Computed values

r2SCAN meta-GGA gives Nb6MoCr in I4/mmm an absorption of a small sphere in water (400 to 700 nm) of 11 μm²/μm³ and an absorption of a small sphere in water (700 to 1350 nm) of 4.1 μm²/μm³.

r2SCAN meta-GGA gives Y₄Ir₂Ga in R-3m an absorption of a small sphere in water (400 to 700 nm) of 19 μm²/μm³ and an absorption of a small sphere in water (700 to 1350 nm) of 6.9 μm²/μm³.

r2SCAN meta-GGA gives RuIr₂Zn in P4/mmm an absorption of a small sphere in water (400 to 700 nm) of 9.2 μm²/μm³ and an absorption of a small sphere in water (700 to 1350 nm) of 2.4 μm²/μm³.

r2SCAN meta-GGA predicts that Ti₂NbMo in F-43m has an absorption of a small sphere in water (400 to 700 nm) of 13 μm²/μm³ and an absorption of a small sphere in water (700 to 1350 nm) of 5.0 μm²/μm³.

r2SCAN meta-GGA gives Rh₄CuZn₅ in P4/mmm an absorption of a small sphere in water (400 to 700 nm) of 19 μm²/μm³ and an absorption of a small sphere in water (700 to 1350 nm) of 6.4 μm²/μm³.

r2SCAN meta-GGA gives Ti₈FeAg₃ in P4/mmm an absorption of a small sphere in water (400 to 700 nm) of 13 μm²/μm³ and an absorption of a small sphere in water (700 to 1350 nm) of 3.7 μm²/μm³.

r2SCAN meta-GGA gives Hf₃Ru₂Zn in P4/mmm an absorption of a small sphere in water (400 to 700 nm) of 13 μm²/μm³ and an absorption of a small sphere in water (700 to 1350 nm) of 3.3 μm²/μm³.

r2SCAN meta-GGA gives Ba₂NiRhGa₆ in R-3m an absorption of a small sphere in water (400 to 700 nm) of 14 μm²/μm³ and an absorption of a small sphere in water (700 to 1350 nm) of 4.3 μm²/μm³.

r2SCAN meta-GGA gives Ce₂EuS₂F₄ in I4/mmm an absorption of a small sphere in water (400 to 700 nm) of 1.8 μm²/μm³ and an absorption of a small sphere in water (700 to 1350 nm) of 2.2 μm²/μm³.

r2SCAN meta-GGA gives La5RuAg2 in Pbam an absorption of a small sphere in water (400 to 700 nm) of 20 μm²/μm³ and an absorption of a small sphere in water (700 to 1350 nm) of 5.3 μm²/μm³.

r2SCAN meta-GGA gives NdOs₂Si₂ in I4/mmm an absorption of a small sphere in water (400 to 700 nm) of 18 μm²/μm³ and an absorption of a small sphere in water (700 to 1350 nm) of 9.1 μm²/μm³.

r2SCAN meta-GGA predicts that Pd3Pt4In2 in C2/m has an absorption of a small sphere in water (400 to 700 nm) of 17 μm²/μm³ and an absorption of a small sphere in water (700 to 1350 nm) of 3.9 μm²/μm³.

r2SCAN meta-GGA predicts that ScTi₂Ru₃ in P4/mmm has an absorption of a small sphere in water (400 to 700 nm) of 7.4 μm²/μm³ and an absorption of a small sphere in water (700 to 1350 nm) of 4.7 μm²/μm³.

r2SCAN meta-GGA predicts that YMgZr₂N in P4/mmm has an absorption of a small sphere in water (400 to 700 nm) of 16 μm²/μm³ and an absorption of a small sphere in water (700 to 1350 nm) of 6.5 μm²/μm³.

r2SCAN meta-GGA predicts that Ho₃Tl₅ in Cmcm has an absorption of a small sphere in water (400 to 700 nm) of 15 μm²/μm³ and an absorption of a small sphere in water (700 to 1350 nm) of 4.1 μm²/μm³.

r2SCAN meta-GGA predicts that TiFe₂Pt₃ in Pmmm has an absorption of a small sphere in water (400 to 700 nm) of 11 μm²/μm³ and an absorption of a small sphere in water (700 to 1350 nm) of 4.6 μm²/μm³.